C2H12F6N6Ti (C2/m, no. 12), under 2 GPa | PET-OMat-S+D3(BJ) (machine-learned potential) | lowest optical-branch frequency at the BZ center (negative for an imaginary mode): 74.52 1/cm